{"compound": "F adatom on clean W(110)", "system": "coverage of 0.88 × 10¹⁴ cm⁻²", "method": "rev-vdW-DF2", "shortest F(adsorbate)-W(surface) bond length [Å]": 2.14}